First-principles data

According to r²SCAN, an In atom (with a share of the trapped electrons; neighbours O at 2.28, 2.30, 2.30 and 2.45 Å; nearest metal Zn at 3.21 Å; 1.8 Å from the defect) at an O vacancy with one H 2.1 Å away (charge -1; as H on metal; the missing O was bonded to 3 In; the metals nearest to the vacant site are In at 1.8 Å, In at 2.1 Å, In at 2.5 Å, In at 3.7 Å and In at 3.7 Å) in amorphous oxide with a metal composition of In:Ga:Zn = 3:1:2 (remark: a learned potential made the glass; the structure isn't a minimum in HSE06; it may ionize in a larger cell; metals trap two of the electrons, and in HSE06 such forms are almost never as stable as charge +1) has a s-electron gain inside the atomic sphere vs. the same atom with no defect of 0.24.